Simulation summary

* NiAl<sub>2</sub> intermetallic, thin (100)-oriented layer, approximately 8 Å in thickness, {100}-oriented in the parent tetragonal frame, silicon in place of the outermost aluminum: optB88-vdW work function 4.54 eV
* platinum copper antimonide (Pt<sub>6</sub>Cu<sub>5</sub>Sb), thin (001)-oriented layer, ~12 Å thick, indexed on the ordered crystal's axes, outermost Cu replaced by Au: GGA-PBEsol work function 5.53 eV
* ZrAg<sub>2</sub> intermetallic (I4/mmm), (100)-oriented surface, film 5.3 angstroms in thickness: HSEsol work function 4.04 eV
* Cr<sub>3</sub>Rh<sub>4</sub> intermetallic (I4/mmm), (100)-oriented surface, film 3.9 angstroms in thickness: HSE work function 4.18 eV